Computed values

We ran r²SCAN+U on CoMnAsO$_{6}$ [C2/c] and found that its As 4p orbital occupancy per atom is 1.1, its arsenic 4p band centre (filled states only, valence band top at zero) is -5.79 eV, its O 2p orbital occupancy per atom is 5.0 and its oxygen 2p band centre (filled states only, valence band top at zero) is -3.08 eV.
When Cs$_{3}$NaMg$_{2}$Pb$_{2}$ [Pm] is calculated with r2SCAN, the shortest Mg–Pb bond length is 2.83 angstrom, the shortest Na–Pb bond length is 3.39 angstrom and the shortest Cs–Pb bond length is 3.88 angstrom.
When NiCo2Te4 [C2/m] is calculated with HSE06, the largest unsigned sphere-projected magnetic moment among cobalt sites is 1.13 μ_B and the largest unsigned sphere-projected magnetic moment among nickel sites is 1.05 μ_B.
We ran r2SCAN on Hf3Pt12Zn [P4/mmm] and found that its plasma energy is 2.83 eV, its root mean square (RMS) electron velocity on the Fermi surface is 3.44 ×10⁵ m/s, its interconnect figure of merit ρλ is 24.5 ×10⁻¹⁶ Ω m², its smallest intraband plasma frequency is 2.13 eV, its ħω_p (max) is 3.13 eV and its ρλ along the most favorable axis is 20.2 ×10⁻¹⁶ Ω m².
We ran r²SCAN+U on α-NaVO(PO$_{4}$) and found that its bulk-to-shear modulus ratio is 1.65, its longitudinal elastic wave velocity (v$_{l}$) is 7.18 km s⁻¹, its shear wave velocity is 4.16 km s⁻¹, its average sound velocity is 4.62 km s⁻¹, its θ$_{D}$ is 618 K and its lower limit of lattice thermal conductivity is 1.7 W/m·K.
When HfTaV$_{2}$Ge$_{2}$ [P4mm] is calculated with r2SCAN, the C$_{abs}$/V of a small sphere in water (400–700 nm) is 13 μm²/μm³ and the C$_{abs}$/V of a small sphere in water (700–1350 nm) is 4.7 μm²/μm³.
We ran r²SCAN+SOC on Pb$_{2}$SnS$_{4}$ [Cmmm] and found that its spin splitting of the valence band is 0.00 meV, its linear-in-k valence-band spin-splitting parameter is 0.00 eV Å, its spin-orbit-induced spin splitting in the conduction band is 0.00 meV and its conduction-band spin-splitting coefficient α is 0.00 eV Å.
We ran r2SCAN on Ti$_{2}$Ni$_{3}$Si$_{4}$ [Cmce] and found that its imaginary part of the dielectric constant due to interband transitions at 0.5 eV is 50, its imaginary part of the dielectric constant due to interband transitions at 0.75 eV is 38, its imaginary part of the dielectric constant due to interband transitions at 1 eV is 32, its imaginary part of the dielectric constant due to interband transitions at 1.25 eV is 30, its imaginary part of the dielectric constant due to interband transitions at 1.5 eV is 24 and its imaginary part of the dielectric constant due to interband transitions at 2 eV is 20.
When TiMoB [Cmcm] is calculated with r2SCAN, the perceptual lightness L* is 79, the a* coordinate in CIELAB color space is 0.00, the CIELAB b* is 2 and the chroma C* is 2.
When Ba$_{3}$Sb$_{2}$ [P-3m1] is calculated with HSE06, the computed direct gap E$_{g}$^dir is 1.06 eV, the computed energy gap including spin-orbit interaction is 0.61 eV and the computed min. direct gap (incl. SOC) is 1.01 eV.
We ran r2SCAN on Y$_{2}$HfIr$_{2}$In$_{3}$ [Amm2] and found that its unscreened Drude plasma energy is 3.59 eV, its minimum principal-axis bare plasma energy ħω_p,min is 2.78 eV, its lowest plasmon frequency is 14.07 eV, its Q$_{LSP}$ (−ε′/ε″) at 633 nm is 0.12, its total solar absorptance of an opaque surface is 38 % and its fraction of daylight transmitted by a 10-nm-thick film is 24 %.
We ran r2SCAN on La$_{2}$Zn$_{3}$Sn [Fmmm] and found that its average net Bader charge per La atom is 1.41 e, its average net Bader charge per Zn atom is -0.55 e and its average net Bader charge per Sn atom is -1.17 e.
We ran r²SCAN+rVV10 on K$_{2}$MnSnTe$_{4}$ [I-42m] and found that its energy above hull (E$_{hull}$) is 0.0 meV atom⁻¹, its crystal binding energy relative to isolated atoms is 3.14 eV/atom, its crystallographic density D$_{x}$ is 4.76 g/cc and its energy of formation including the spin-orbit interaction is -0.783 eV/atom.
We ran r2SCAN on Ti$_{6}$CSe$_{2}$ [C2/m] and found that its shear modulus G is 73.4 GPa, its elastic modulus is 189 GPa, its Poisson ratio (ν) is 0.29, its crystallographic density D$_{x}$ is 5.69 g/cc, its bulk modulus −V(∂P/∂V) is 145 GPa and its universal anisotropy factor A$_{U}$ is 0.77.
When HfNi$_{15}$Si$_{4}$ [P4/mmm] is calculated with r2SCAN, the mean atomic volume is 10.8 A^3/atom.
We ran r²SCAN+rVV10 shifted to the HSE06 gap on C$_{14}$H$_{14}$N$_{4}$O$_{6}$ [P-1] and found that its static refractive index n(0) is 1.77, its ε$_{inf}$ is 3.12, its n at 589 nm is 1.81, its birefringence in the long-wavelength limit is 0.396, its birefringence Δn at 589 nm is 0.434 and its Abbe number V$_{d}$ is 27.